- ordered In0.5Al0.5P (P-4m2), Ta interstitial: DFT-r2SCAN (remark: the spin is unsure; a lower state may be missing) local moment on the Ta atom (charge +2, in its PAW sphere) 1.50 μB, local moment on the Ta atom (charge +1, in its PAW sphere) 1.02 μB, local moment on the Ta atom (charge 0, in its PAW sphere) 0.55 μB